{"formula": "Mo self-adatom on Mo(110) with 25 at.% Zr in the outermost layer", "xc": "r2SCAN+rVV10", "remark": "not checked against measurements; the added element's arrangement is assumed", "hopping barrier along the easiest diffusion direction [eV]": 1.870}
{"formula": "single Cu adatom on monolayer MoS₂", "xc": "PBEsol", "remark": "the same calculation in r2SCAN+rVV10 missed its lab check on barriers", "hopping barrier along the easiest diffusion direction [eV]": 0.337}
{"formula": "single Pt adatom on a (1×1) Pt monolayer on W(110)", "xc": "RPBE", "remark": "not checked against measurements; the added element's arrangement is assumed", "hopping barrier along the easiest diffusion direction [eV]": 0.336}
{"formula": "isolated ruthenium adatom on the (111) surface of iridium subjected to 3% tensile biaxial strain", "xc": "RPBE", "remark": "not checked against measurements; functionals disagree on its spin", "hopping barrier along the easiest diffusion direction [eV]": 0.523}
{"formula": "a single Ru adatom on one layer of pseudomorphic Au on Ru(0001)", "xc": "RPBE", "remark": "not checked against measurements; the added element's arrangement is assumed", "hopping barrier along the easiest diffusion direction [eV]": 0.220}
{"formula": "a single Rh adatom on Ni(111)", "xc": "RPBE", "remark": "the same calculation in r2SCAN+rVV10 missed its lab check on barriers", "hopping barrier along the easiest diffusion direction [eV]": 0.046}
{"formula": "single Ag_ad on clean Al₂O₃(0001) (α phase)", "xc": "rev-vdW-DF2", "remark": "the same calculation in r2SCAN+rVV10 missed its lab check on barriers", "hopping barrier along the easiest diffusion direction [eV]": 0.100}
{"formula": "single molybdenum adatom on Cu(111) whose surface layer is a quarter Bi", "xc": "r2SCAN+rVV10 in VASP", "remark": "not checked against measurements; the adatom is metastable, as it's lower once it enters or rearranges the surface; functionals disagree on its spin; the added element's arrangement is assumed", "hopping barrier along the easiest diffusion direction [eV]": 0.439}
{"formula": "single molybdenum adatom on Co(0001) whose surface layer is a quarter Ga", "xc": "RPBE", "remark": "not checked against measurements; the added element's arrangement is assumed", "hopping barrier along the easiest diffusion direction [eV]": 0.894, "exchange diffusion barrier with a surface atom [eV]": 1.257}
{"formula": "single Cu adatom on monolayer h-BN", "xc": "rev-vdW-DF2", "remark": "the same calculation in r2SCAN+rVV10 missed its lab check on barriers", "hopping barrier along the easiest diffusion direction [eV]": 0.093}
{"formula": "lone oxygen adatom on the graphene surface", "xc": "r2SCAN+rVV10", "remark": "this method missed its lab check on barriers", "hopping barrier along the easiest diffusion direction [eV]": 0.826}
{"formula": "H monomer on bare AlN(101̄0)", "xc": "r2SCAN+rVV10", "remark": "this method missed its lab check on barriers", "hopping barrier along the easiest diffusion direction [eV]": 1.582, "hopping barrier in the direction with the second-lowest diffusion barrier [eV]": 1.843}
{"formula": "adsorbed Ni monomer on TiN(111) with a full NH overlayer that continues the N sublattice", "xc": "r2SCAN+rVV10", "remark": "this method missed its lab check on barriers; an idealized termination", "hopping barrier along the easiest diffusion direction [eV]": 1.127}
{"formula": "a single Mg adatom on Si(111), with one CH3 on each top Si atom", "xc": "PBEsol", "remark": "the same calculation in r2SCAN+rVV10 missed its lab check on barriers", "hopping barrier along the easiest diffusion direction [eV]": 0.003}
{"formula": "C monomer on bare TiC(100)", "xc": "RPBE", "remark": "the same calculation in r2SCAN+rVV10 missed its lab check on barriers", "hopping barrier along the easiest diffusion direction [eV]": 1.247}
{"formula": "single W atom adsorbed on Rh(100)", "xc": "r2SCAN+rVV10", "remark": "this method missed its lab check on barriers; the adatom is metastable, as it's lower once it enters or rearranges the surface; the program warned about an electronic state", "hopping barrier along the easiest diffusion direction [eV]": 1.645, "exchange diffusion barrier with a surface atom [eV]": 0.762}
{"formula": "a single Cu adatom on Au(111)", "xc": "r2SCAN+rVV10", "remark": "this method missed its lab check on barriers", "hopping barrier along the easiest diffusion direction [eV]": 0.123}
{"formula": "a single Ag adatom on monolayer WSe2", "xc": "HSE06//r2SCAN+rVV10", "remark": "the same calculation in r2SCAN+rVV10 missed its lab check on barriers", "hopping barrier along the easiest diffusion direction [eV]": 0.041}
{"formula": "Mo/Ti(0001) (single adatom, 1.5% biaxial compression)", "xc": "PBEsol", "remark": "not checked against measurements; a lower route may have been missed; the program warned about an electronic state; functionals disagree on its spin", "hopping barrier along the easiest diffusion direction [eV]": 0.231}
{"formula": "single molybdenum adatom on Ta(110) whose surface layer is a quarter Au", "xc": "RPBE", "remark": "not checked against measurements; the added element's arrangement is assumed", "hopping barrier along the easiest diffusion direction [eV]": 1.235, "exchange diffusion barrier with a surface atom [eV]": 0.762}
{"formula": "a single Co adatom on Nb(110)", "xc": "RPBE", "remark": "the same calculation in r2SCAN+rVV10 missed its lab check on barriers; functionals disagree on its spin", "hopping barrier along the easiest diffusion direction [eV]": 0.386}
{"formula": "single F atom adsorbed on Al(111)", "xc": "r2SCAN+rVV10", "remark": "this method missed its lab check on barriers", "hopping barrier along the easiest diffusion direction [eV]": 0.234}
{"formula": "Rh monomer on bare InAs(110)", "xc": "r2SCAN+rVV10", "remark": "this method missed its lab check on barriers; the adatom is metastable, as it's lower once it enters or rearranges the surface; it lies within the top layers, so is no ordinary adatom", "hopping barrier along the easiest diffusion direction [eV]": 0.583, "hopping barrier in the direction with the second-lowest diffusion barrier [eV]": 1.545}
{"formula": "single Ru atom adsorbed on Ag(100)", "xc": "PBEsol", "remark": "the same calculation in r2SCAN+rVV10 missed its lab check on barriers", "hopping barrier along the easiest diffusion direction [eV]": 1.004, "exchange diffusion barrier with a surface atom [eV]": 0.506}